We ran HSE06 on hexagonal RbZnSb (space group P6₃/mmc) and found that its calculated direct gap E_g,dir is 1.115 eV.